Within DFT (PBEsol), In₃PAs₂ (P3m1, trigonal) is found to have a density of 5.328 g/cm^3, a mean nearest-neighbour (NN) spacing of 2.591 angstrom, an a of 4.256 angstrom, a c of 10.44 angstrom and a mean distance between the indium site and the 4 closest atoms of 2.607 angstrom.
ordered Hg₀.₅Mg₀.₅Se₀.₅Te₀.₅ (R3m, rhombohedral) was studied in DFT (PBEsol), where its density equals 7.345 g/cm^3, its mean nearest-neighbour (NN) spacing equals 2.829 angstrom, its a equals 4.076 angstrom, its c equals 20.34 angstrom and its mean distance between the magnesium site and the 6 closest atoms equals 2.863 angstrom.
Within DFT (r2SCAN), ordered Ti₀.₅Zr₀.₅O₂ (R3̄m, rhombohedral) is found to have a density of 5.544 g/cm^3, a mean nearest-neighbour (NN) spacing of 2.080 angstrom, an a of 3.532 angstrom, a c of 33.78 angstrom and a mean distance between the titanium site and the 8 closest atoms of 2.102 angstrom. In experiments on Ti0.5Zr0.5O2 (orthorhombic, Pbcn), the density is 5.06 g/cm³.
Within DFT (PBEsol), PtNiCu3 (P3m1) is found to have a density of 11.22 g/cm^3, a mean nearest-neighbour (NN) spacing of 2.396 angstrom, an a of 3.936 angstrom, a c of 4.904 angstrom and an average distance from the Cu site to its first coordination shell of 2.543 angstrom.
Within DFT (PBEsol), CeCu₂Ge₂ (I4/mmm, tetragonal) is found to have a density of 8.103 g/cm^3, a mean nearest-neighbour (NN) spacing of 2.565 angstrom, an a of 4.108 angstrom, a c of 10.02 angstrom and a mean distance between the copper site and the 4 closest atoms of 2.417 angstrom. As measured, it has a = 4.172, c = 10.212 Å (CeAl2Ga2 type).
Within PBE+D3(BJ), NbVSe₄ (P6̄m2, hexagonal) is found to have a density of 6.282 g/cm^3, a mean nearest-neighbour (NN) spacing of 2.541 angstrom, an a of 3.365 angstrom, a c of 12.39 angstrom and a mean distance between the selenium site and the 3 closest atoms of 2.541 angstrom.
full-Heusler MnCo₂Ge was studied in DFT (PBEsol), where its density equals 9.024 g/cm^3, its mean nearest-neighbour (NN) spacing equals 2.448 angstrom, its a equals 5.653 angstrom and its mean distance between the germanium site and the 8 closest atoms equals 2.448 angstrom. Experiment gives MnCo2Ge (Fm-3m) a = 5.748 Å.
Within DFT (r2SCAN), Pb2ZrHfO6 (Fm-3m) is found to have a density of 9.128 g/cm^3, a mean nearest-neighbour (NN) spacing of 2.234 angstrom, an a of 8.280 angstrom and a mean distance between the lead site and the 12 closest atoms of 2.927 angstrom.
Within r2SCAN+D3(BJ), W4Se5Te3 (Pm) is found to have a density of 9.304 g/cm^3, a mean nearest-neighbour (NN) spacing of 2.576 angstrom, an a of 5.855 angstrom, a lattice constant b of 3.386 angstrom, a c of 13.62 angstrom and a conventional-cell β of 90.84 deg.
Within DFT (PBE), NiFeO₃ (R32, rhombohedral) is found to have a density of 5.772 g/cm^3, a mean nearest-neighbour (NN) spacing of 1.923 angstrom, an a of 4.916 angstrom and a mean distance between the nickel site and the 6 closest atoms of 2.011 angstrom.
Be2TaVC2 (P-6m2) was studied in DFT (PBEsol), where its density equals 8.919 g/cm^3, its mean nearest-neighbour (NN) spacing equals 1.960 angstrom, its a equals 3.069 angstrom, its c equals 6.253 angstrom and its mean distance between the carbon site and the 3 closest atoms equals 1.775 angstrom.
2H-Si₀.₅Ge₀.₅ was studied in DFT (PBE), where its density equals 3.822 g/cm^3, its mean nearest-neighbour (NN) spacing equals 2.418 angstrom, its a equals 3.941 angstrom, its c equals 6.505 angstrom and its minimum nearest-neighbour distance for Si equals 2.418 angstrom.
Within DFT (PBE), ordered Mg₀.₇₅Zn₀.₂₅O (Pm3̄m, cubic) (ε_biax = -0.8% in the (001) plane) is found to have a density of 4.348 g/cm^3, a mean nearest-neighbour (NN) spacing of 2.119 angstrom, a minimum first-shell distance around O of 2.119 angstrom, a longest O–neighbour distance in the first coordination sphere of 2.150 angstrom and an out-of-plane strain ε_⊥ for the (001) orientation of 0.657 %.
BaGaBO3Cl2 (P63/m) was studied in DFT (PBEsol), where its density equals 4.266 g/cm^3, its mean nearest-neighbour (NN) spacing equals 1.909 angstrom, its a equals 5.189 angstrom, its c equals 11.24 angstrom and its average distance from the Cl site to its first coordination shell equals 2.398 angstrom.
Within PBE+D3(BJ), YSbI₆ (R3, rhombohedral) is found to have a density of 4.928 g/cm^3, a mean nearest-neighbour (NN) spacing of 3.019 angstrom, an a of 7.439 angstrom, a c of 20.51 angstrom and a mean distance between the yttrium site and the 6 closest atoms of 3.018 angstrom.
Within DFT (PBE), MnCuP (P6̄2m, hexagonal) is found to have a density of 6.674 g/cm^3, a mean nearest-neighbour (NN) spacing of 2.332 angstrom, an a of 6.082 angstrom, a c of 3.483 angstrom and a mean distance between the copper site and the 4 closest atoms of 2.318 angstrom.